orthorhombic Ca3NbN3 (space group Cmcm) by GW (G0W0@r²SCAN) => calculated band gap 1.40 eV
orthorhombic Sn5PTe4 (space group Imm2) by r²SCAN+rVV10 => width of hyperbolic range 0.00 eV, mean interband ε2 from 800 to 2500 nm 19